According to r2SCAN (VASP, relaxed, arrangements: 3, test path: True), the oxygen diffusion hop along the Si⁴⁺–O–Si⁴⁺ pathway in model C of amorphous SiO2 (across 14, ∠Si–O–Si = 127°) has a diffusion barrier of 1.11 eV.

At the HSE06 hybrid DFT level, Si hopping along Si¹⁺-Si²⁺-O at a Si(110)/SiO2 interface, model C (entry 38: Si-Si 2.36 Å, Si-O-Si 139°) shows a diffusion barrier of 0.22 eV.

At the PET-MAD (a learned potential) level, N hopping along Si⁰-Si²⁺-O at a Si(111)/SiO2 interface, model A (entry 25: Si-Si 2.41 Å, Si-O-Si 136°) shows a diffusion barrier of 4.84 eV.

At the HSE06 hybrid DFT level, hydrogen moving along the Si(0)–Si(II)–O route at the model A (111) Si–SiO2 interface (entry 8, 2.41 Å Si–Si bond, 130° Si–O–Si angle, total charge +1) shows a diffusion barrier of 1.99 eV.

At the HSE06 (VASP, on relaxed structures, spin orbit: False) level, germanium hopping along O-Si⁴⁺-O at the +0.1%-strained Si(001)/SiO2 interface (model A, around site 17, Si-O-Si bond angles of 142° and 165°) shows a diffusion barrier of 0.86 eV.

At the PET-MAD (a learned potential) level, gallium migrating along Si⁰-Si²⁺-O (entry 32, with 2.33 Å Si-Si bond and 138° Si-O-Si angle) at the model E interface between (110) silicon and SiO2 shows a diffusion barrier of 0.93 eV.

According to HSE06 (CP2K, on relaxed structures, force limit: 0.015), Sb hopping along Si⁰-Si²⁺-O at a Si(110)/SiO2 interface, model C (entry 46: Si-Si 2.36 Å, Si-O-Si 141°) has a diffusion barrier of 0.62 eV.

According to r2SCAN (VASP, relaxed, mesh: 3), B diffusion via Si¹⁺–Si¹⁺–O at the Si(110)/SiO2 interface (model A, entry 30, d(Si–Si) = 2.36 Å, ∠Si–O–Si = 143°) at strain ε = -1.2% has a diffusion barrier of 1.01 eV.